Calculated properties

A suspended 1.95 nm diameter [100]-oriented nanowire of cubic molybdenum [Im-3m] (60 atoms per period) was studied in RPBE on rescaled r2SCAN geometries (remark: this method missed its lab check on elements' work functions), where its WF equals 3.98 eV.
Within RPBE on rescaled r2SCAN geometries, a free-standing (010) slab, 3.16 nm thick, of orthorhombic hafnium disilicide [Cmcm] (21-atomic-layer slab, Si-terminated on both sides, unrelaxed spacing of 2.10 Å to the subsurface Hf layer) (remark: this method missed its lab check on elements' work functions) is found to have a WF of 5.14 eV.
Within r2SCAN on rescaled PBEsol geometries, a free-standing 0.79 nm thick (0001) film of Co [P63/mmc] (4 atomic layers, with 9.6 O atoms/nm² adsorbed in an ordered layer on the top face) (remark: this method missed its lab check on elements' work functions) is found to have a mean work function φ (upper and lower surfaces) of 5.60 eV.
Within RPBE//r2SCAN+rVV10, W(110) + 1.2 I/nm² (adsorbed on the bare surface) (A = 0.85 nm² per surface cell) (remark: r2SCAN+rVV10 missed its lab check on level shifts) is found to have a work function (WF) of 4.25 eV and a work function shift with respect to the unmodified surface of -0.40 eV.
a layer of adsorbed CH3C on Al-terminated D0₂₃-ZrAl3(110) (lateral cell area: 1.47 nm²) was studied in rev-vdW-DF2 (remark: the surface itself rearranges), where its Φ at 8.2 adsorbates per nm² equals 3.55 eV, its Φ at 8.8 adsorbates per nm² equals 3.67 eV, its Φ at 9.5 adsorbates per nm² equals 3.72 eV, its Φ at 10.2 adsorbates per nm² equals 3.70 eV and its average net Bader charge on each adsorbate at 10.2 nm^-2 equals -1.88 e.
Within r2SCAN+rVV10, initially bare NbN(100) after substitution of 1.3 N/nm² by O (A = 0.78 nm² per surface cell) (remark: a rebuilt layer, which a real surface needn't reach) is found to have a work function (WF) of 3.90 eV and a work function shift with respect to the unmodified surface of 0.72 eV.
A free-standing (110) slab, 1.78 nm thick, of cubic zirconium(III) nitride [Fm-3m] (number of atomic layers N = 11) was studied in DFT-r2SCAN (remark: this method missed its lab check on elements' work functions; magnetic here, unlike the bulk, perhaps spuriously), where its WF equals 3.58 eV.
clean CoSi2(111) (Si-Co-Si trilayer at the surface) after uptake of 16.4 N/nm² (A = 1.10 nm² per surface cell) was studied in r2SCAN+rVV10 (remark: a rebuilt layer, which a real surface needn't reach; r2SCAN+rVV10's magnetism here may be an artefact), where its work function (WF) equals 4.64 eV and its work function shift with respect to the unmodified surface equals -0.69 eV.
Within rev-vdW-DF2, an adlayer of acac on the Al/Ru-terminated RuAl(110) surface (1.77 nm² cell, acac: acetylacetonate) (remark: a forced packing, past saturation) is found to have a Φ at 3.9 adsorbates per nm² of 3.26 eV and an average net Bader charge on each adsorbate at 3.9 nm^-2 of -1.41 e.
Within DFT-r2SCAN, a suspended 1.03 nm diameter [10-10]-oriented nanowire of trigonal Pt2Al3 [P-3m1] (modeled as a periodic Al22Pt16 cell of 38 atoms) (remark: this method missed its lab check on elements' work functions) is found to have a WF of 4.63 eV.
A free-standing 0.67 nm thick (10-11) film of Ti [P63/mmc] (6 atomic layers, both faces Ti-terminated and cut 0.37 Å above the next layer) was studied in PBEsol on rescaled r2SCAN geometries (remark: this method missed its lab check on elements' work functions), where its WF equals 4.21 eV.
Within DFT-r2SCAN, a free-standing (112) slab, 1.88 nm thick, of tetragonal Al3Hf [I4/mmm] (D022-type, 8 atomic planes) (remark: this method missed its lab check on elements' work functions) is found to have a WF of 4.02 eV.
A free-standing (10-10) slab, 3.11 nm thick, of hexagonal rhenium [P63/mmc] (26-atomic-layer slab, Re-terminated on both sides with an unrelaxed first interlayer spacing of 0.80 Å) was studied in RPBE on rescaled r2SCAN geometries (remark: this method missed its lab check on elements' work functions), where its WF equals 4.55 eV.
Within DFT-r2SCAN, a free-standing 0.84 nm thick (100) film of ScAl [Pm-3m] (5 atomic layers, both faces Al-terminated) (remark: this method missed its lab check on elements' work functions) is found to have a WF of 3.87 eV.
Within r2SCAN+rVV10, Rh(100) + 10.5 S/nm² (adsorbed on the bare surface) (A = 1.15 nm² per surface cell) (remark: a rebuilt layer, which a real surface needn't reach; its electronic state is in doubt; r2SCAN+rVV10's magnetism here may be an artefact; this method missed its lab check on level shifts) is found to have a work function (WF) of 5.42 eV and a work function shift with respect to the unmodified surface of 0.22 eV.
A free-standing (001) slab, 0.4 nm thick, of tetragonal diplatinum silicide [I4/mmm] (3-atomic-layer slab with two Si-terminated surfaces) was studied in DFT-r2SCAN (remark: this method missed its lab check on elements' work functions), where its WF equals 5.21 eV.
A suspended 0.44 nm diameter [110]-oriented nanowire of tetragonal Os2Al3 [I4/mmm] (modeled as a periodic Al3Os2 cell of 5 atoms) was studied in PBEsol on rescaled r2SCAN geometries (remark: this method missed its lab check on elements' work functions; partly reconstructed from the ideal cut), where its WF equals 4.20 eV.
pentane-2,4-dionate on the Ir(100) surface (1.86 nm² cell, acac: acetylacetonate) was studied in rev-vdW-DF2 (remark: a forced packing, past saturation), where its Φ at 5.4 adsorbates per nm² equals 4.73 eV and its average net Bader charge on each adsorbate at 5.4 nm^-2 equals -0.62 e.
Within rev-vdW-DF2//r2SCAN+rVV10, Ag(100) + 9.0 O/nm² (adsorbed on the bare surface) (A = 1.33 nm² per surface cell) (remark: a rebuilt layer, which a real surface needn't reach; r2SCAN+rVV10 missed its lab check on level shifts) is found to have a work function (WF) of 5.58 eV and a work function shift with respect to the unmodified surface of 1.05 eV.
A free-standing (10-11) slab, 0.43 nm thick, of hexagonal tantalum disilicide [P6222] (11 atomic planes thick, silicon outermost on each side, initially 0.67 Å from the silicon plane beneath) was studied in PBEsol on rescaled r2SCAN geometries (remark: this method missed its lab check on elements' work functions), where its WF equals 4.97 eV.
Within rev-vdW-DF2, an adlayer of atomic N on Al/Cu-terminated η2-CuAl(001) (axes b < c < a) (lateral cell area: 1.23 nm²) (remark: the surface itself rearranges; at best metastable in rev-vdW-DF2; may be far too high, as forms that rebuild the surface were set aside) is found to have a Φ at 10.6 adsorbates per nm² of 4.21 eV and an average net Bader charge on each adsorbate at 10.6 nm^-2 of -2.01 e.
Within rev-vdW-DF2, a layer of adsorbed C2H5 on aluminum-terminated NiAl (100) (lateral cell area: 1.0 nm²) is found to have a Φ at 1.0 adsorbates per nm² of 4.17 eV, an average net Bader charge on each adsorbate at 1.0 nm^-2 of -0.76 e, a Φ at 3.0 adsorbates per nm² of 4.10 eV, an average net Bader charge on each adsorbate at 3.0 nm^-2 of -0.75 e, a Φ at 4.0 adsorbates per nm² of 4.05 eV and an average net Bader charge on each adsorbate at 4.0 nm^-2 of -0.74 e.
A free-standing (111) slab, 0.76 nm thick, of cubic osmium monosilicide [Pm-3m] (9-atomic-layer slab with two Si-terminated surfaces) was studied in RPBE on rescaled r2SCAN geometries (remark: this method missed its lab check on elements' work functions), where its WF equals 5.03 eV.